Calculations on an isolated sheet of Bi$_{2}$Sb$_{4}$Te$_{9}$ (C2/m) (2-layer-thick film) with PBE+D3(BJ) yield an EA of 4.33 eV. With r²SCAN, we obtain for the (111) surface plane of blue gold (In$_{2}$Au) (7.5 Å thick film) (remark: doubtful: it includes the strain energy of another functional's geometry) a surface energy γ of 0.62 J m-2.